- [Zn(C4H5NO4)(H2O)3] in aqueous solution, octahedral, singlet, ligand bound by 1 amine N and 2 carboxyl O; ligand, in any protonation state: iminodiacetate: ωB97M-V/SMD//B3LYP-D4 with 12 explicit outer waters net IAO charge on the outer-sphere waters 0.08 e
- aqueous [Fe(C2H5NO2)(OH)(H2O)4]²⁺, octahedral, sextet, ligand bound by 1 carboxyl O, protonated at amine N; ligand, in any protonation state: glycinate: ωB97M-V/SMD//B3LYP-D4 with 12 explicit outer waters net IAO charge on the outer-sphere waters 0.53 e
- aqueous [SiF3(OH)(H2O)2], octahedral, singlet: ωB97M-V/SMD//B3LYP-D4 with 12 explicit outer waters net IAO charge on the outer-sphere waters 0.30 e
- aqueous [CrCl3(OH)(H2O)2]⁻, octahedral, quartet: ωB97M-V/SMD//B3LYP-D4 with 12 explicit outer waters net IAO charge on the outer-sphere waters -0.10 e
- [Cu(OH)(H2O)4]⁺ in aqueous solution, square pyramidal, doublet: ωB97M-V/SMD//B3LYP-D4 with 12 explicit outer waters net IAO charge on the outer-sphere waters 0.22 e
- aqueous [TeOF2(OH)3]⁻, octahedral, singlet: ωB97M-V/SMD//B3LYP-D4 with 12 explicit outer waters net IAO charge on the outer-sphere waters -0.08 e
- [Co(C2H2O2S)(H2O)4] in aqueous solution, octahedral, quartet, ligand bound by 1 carboxyl O and 1 thiol S; ligand, in any protonation state: thioglycolate: ωB97M-V/SMD//B3LYP-D4 with 12 explicit outer waters net IAO charge on the outer-sphere waters 0.11 e
- [FeCl6]³⁻ dissolved in water, octahedral, spin multiplicity 6: ωB97M-V/SMD//B3LYP-D4 with 12 explicit outer waters net IAO charge on the outer-sphere waters -0.61 e
- [In(HS)(H2O)5]²⁺ in aqueous solution, octahedral, singlet; ligand, in any protonation state: sulfide: ωB97M-V/SMD//B3LYP-D4 with 12 explicit outer waters net IAO charge on the outer-sphere waters 0.66 e
- aqueous [CeF4(OH)(H2O)]²⁻, octahedral, doublet: ωB97M-V/SMD//B3LYP-D4 with 12 explicit outer waters net IAO charge on the outer-sphere waters -0.64 e
- [SiF4(OH)2]2− in water, octahedrally coordinated, singlet spin state: ωB97M-V/SMD//B3LYP-D4 with 12 explicit outer waters net IAO charge on the outer-sphere waters -0.46 e
- [WO2(C6H5O7)(OH)]2− in water, octahedral, singlet, ligand bound by 1 alcohol O and 2 carboxyl O, protonated at carboxyl O; ligand, in any protonation state: citrate: ωB97M-V/SMD//B3LYP-D4 with 12 explicit outer waters net IAO charge on the outer-sphere waters -0.51 e
- [HfF3(OH)(H2O)2] in aqueous solution, octahedrally coordinated, singlet spin state: ωB97M-V/SMD//B3LYP-D4 with 12 explicit outer waters net IAO charge on the outer-sphere waters 0.21 e
- [Fe(C2H3O2)(H2O)5]²⁺ in aqueous solution, octahedral, sextet, ligand bound by 1 carboxyl O; ligand, in any protonation state: acetate: ωB97M-V/SMD//B3LYP-D4 with 12 explicit outer waters net IAO charge on the outer-sphere waters 0.71 e
- aqueous [Cd(C2O4)(H2O)4], octahedral, singlet, ligand bound by 2 carboxyl O; ligand, in any protonation state: oxalate: ωB97M-V/SMD//B3LYP-D4 with 12 explicit outer waters net IAO charge on the outer-sphere waters 0.14 e
- [CeF(H2O)7]²⁺ in aqueous solution, dodecahedral, doublet: ωB97M-V/SMD//B3LYP-D4 with 12 explicit outer waters (remark: a structure keeps a stray imaginary mode) net IAO charge on the outer-sphere waters 0.44 e